Simulation summary

1. pristine iridium (111) substrate, surface Ir atom (bonded to 9 Ir, and to Ta of the adsorbate; level with the adsorbate-free surface's top heavy atom) beside intact adsorbed TaCl5, coverage 0.98 per nm²: PBEsol ΔSCF on r2SCAN+rVV10 geometries (remark: its lab check passed, but had no case like this) E_B(Ir 4f7/2) (E_F = 0, calibrated to one experimental line) 60.46 eV, ΔE_B(Ir 4f7/2) relative to the substrate line -0.35 eV